Simulation summary

[optB88-vdW] Co2Ru10Mo3Ta (I4/mmm, tetragonal): computed band gap = 0.00 eV